We ran BEEF-vdW on UPt (001) (space group Cmcm, No. 63) (6.0 Å film) (remark: doubtful) and found that its E_vac − E_F is 3.83 eV.
When the (100) surface of RuFeSi (space group Cmcm) (3.8 Å film) is calculated with DFT-LDA, the spin polarisation of the electronic states near the Fermi level is 24.86 % and the highest spin moment of any atom is 1.351 μ_B.
When a Ge substitutional on In (Ge_In) (site 1 of 2) in TaPt12In3 (space group P4/mmm, No. 123) (1 in 6) is calculated with DFT (PBEsol), the ΔE_sub is 0.38 eV.
When a neutral As-on-In antisite (As_In) (site 2 of 3) in In3Al3P2As4 (space group P3m1, No. 156) (48-atom cell, from the pure elements) is calculated with r²SCAN+D3(BJ)-ATM, the E_f is 1.99 eV.
When Ge5Si2C (space group Cm, No. 8) is calculated with r²SCAN+SOC, the density of states within about 0.4 eV of the Fermi energy is 0.053 states/eV per atom.
We ran DFT (r2SCAN) on a neutral As vacancy (V_As) (next to 2 Al and 2 Ga) in Ga3AlPAs3 (space group Pc, No. 7) (32-atom cell, from the pure elements) and found that its E_f is 2.78 eV.
When a neutral Al-on-Ni antisite (Al_Ni) in MgRuNiAl (space group F-43m, No. 216) (32-atom cell) is calculated with hybrid DFT (HSE06), the density of states within about 0.4 eV of the Fermi energy is 0.213 states/eV per atom.
We ran DFT (PBEsol) on Sr2Ca2SbBiO (100) (space group I4mm, No. 107) (4.8 Å film) and found that its surface energy γ is 0.77 J m-2.
We ran r²SCAN+SOC on Hf4TiC2N3 (space group Immm) and found that its density of states within about 0.4 eV of the Fermi energy is 0.308 states/eV per atom.
When K2NaCdF6 (space group I4/m) is calculated with PET-MAD-S 1.6 (machine-learned potential), the lowest zone-centre optic mode frequency (negative when imaginary) is 36.31 cm⁻¹.
We ran hybrid DFT (HSE06) on Zr5RuCo4 (110) (space group P4/mmm, No. 123) (9.0 Å film) and found that its density of states within about 0.2 eV of the Fermi energy is 0.514 states/eV per atom, its spin polarisation of the electronic states near the Fermi level is 7.14 % and its highest spin moment of any atom is 1.762 μ_B.
We ran r²SCAN+D3(BJ) on a sheet of In2Sb4Te9 (space group Cm, No. 8) (1 layer) and found that its reciprocal of the direction-averaged inverse hole effective mass is 0.310 m_e.
When a Hf substitutional on Nb (Hf_Nb) (site 2 of 3) in ZrNb5C5 (space group P-1, No. 2) (1 in 15) is calculated with DFT (r2SCAN), the density of states within about 0.4 eV of the Fermi energy is 0.353 states/eV per atom.
When the (010) surface of CoCu7 (space group P21/m) (3.7 Å film) is calculated with HSEsol (remark: doubtful: the result may have an error that comes from the set-up or the analysis), the highest spin moment of any atom is 2.180 μ_B.
When Rb3CrF6 (space group Fm-3m, No. 225) is calculated with LDA+U, the highest spin moment of any atom is 2.856 μ_B.
When Cd substituting for Al in Ca3Al3Si2TaO14 (space group P321) (1 in 9) is calculated with hybrid DFT (HSE06), the ΔE_sub is 8.20 eV.
We ran DFT (r2SCAN) on Rh4P4SeS3 (space group R3, No. 146) and found that its lowest photon energy hν with α ≥ 10 μm⁻¹ is 1.993 eV, its reflectivity R(λ = 589 nm) is 51.26 %, its n(589 nm) is 5.845, its k (589 nm) is 1.057, its n(193 nm) is 1.663 and its k (193 nm) is 2.209.
We ran DFT (r2SCAN) on Sc6As3Sb2Bi (space group C2/m, No. 12) and found that its avg. distance from As to its 6 NNs is 2.766 Å.
We ran DFT (PBEsol) on Y4N3 (11-20) (space group R-3m, No. 166) (5.2 Å film) and found that its density of states within about 0.2 eV of the Fermi energy is 0.732 states/eV per atom.
When Ti substituting for Mo in wolframite-type NiMoO4 (space group P2/c) (1 in 8) is calculated with DFT-LDA (remark: not the ground state; doubtful: it includes the strain energy of another functional's geometry), the ΔE_sub is -1.92 eV.
We ran DFT (r2SCAN) on IrCo5Ni4 (space group P3m1, No. 156) and found that its density of states within about 0.4 eV of the Fermi energy is 0.909 states/eV per atom, its spin polarisation of the electronic states near the Fermi level is -62.68 % and its highest spin moment of any atom is 2.070 μ_B.
When a Co substitutional on Cu (Co_Cu) in CsCu4S3 (space group P4/mmm, No. 123) (1 in 16) is calculated with SOGGA (remark: doubtful: it includes the strain energy of another functional's geometry), the ΔE_sub is 0.35 eV.
When MgBeSe2 (110) (space group I-42d, No. 122) (4.0 Å film) is calculated with DFT (PBEsol), the electron affinity (EA) is 2.90 eV.
When MgCd2ZnS4 (11-20) (space group R3m, No. 160) (8.0 Å film) is calculated with DFT (PBEsol), the ionization energy is 6.14 eV.